DFT results

the gas-phase dissociative electron attachment e⁻ + Cr(C2Me2)(CO)4 → Cr(C2Me2)(CO)3⁻ + CO, C2Me2: 2-butyne by r²SCAN-D4//ωB97X-D3(BJ) (remark: not checked against measurements; the double hybrid and the other functionals disagree) → thermochemical threshold energy at 0 K -0.04 eV